| Formula | Space group | Theory | Field gradient Vzz (Te) [×10²¹ V/m²] |
|---|---|---|---|
| orthorhombic Ge₄Te₂SeS | Fmm2, no. 42 | r2SCAN+rVV10 | 3.40 |